Calculated properties

Compound, Space group, Functional, Magnetization M [Bohr magnetons per atom]
BiAlB2O6, R-3, hybrid DFT (HSE06), 0.00
In2Nb2C, P-3m1, r2SCAN+rVV10, 0.00
Au2TeO6, P2_1/c, r2SCAN+D4, 0.00
W5Li2S12, P2, r2SCAN+rVV10, 0.00
Rh2CoTi, P4/mmm, DFT (r2SCAN), 0.60
Be8Ge8BiP15, P1, r2SCANh, 0.00
Th2O2S, P-3m1, DFT-PBEsol, 0.00
MoRe2PtC2, P-6m2, DFT (r2SCAN), 0.00
VMg2B5, Cmcm, DFT (r2SCAN), 0.00
L12 Pt3Y, -, DFT (r2SCAN), 0.00
wurtzite MgTe, P6_3mc, DFT (r2SCAN), 0.00
MgGa2S4, C2/c, DFT (r2SCAN), 0.00
Sr6Ru5O18, R-3, DFT (r2SCAN), 0.00
In6Ag2Ni, P-3m1, DFT (r2SCAN), 0.00
Co4Fe4Ti, I4/mmm, DFT (r2SCAN), 1.89
Mg3GeS4, Pmmn, hybrid DFT (HSE06), 0.00